Simulation summary

substitutional N at the O site in a-InGaZnO with In:Ga:Zn = 3:2:1, in place of an O atom that was bonded to two Ga (1.98, 2.11 Å) and two In (2.12, 2.19 Å); HSE06 (relaxed in HSE06) (remark: a learned potential made the glass; not checked against measurements, and a related check on crystals missed; one site in one model); reaction energy of filling the O vacancy (negative if favourable) (from ½N2, charge 0 when empty and -1 when filled, Fermi level at the conduction band minimum): 0.38 eV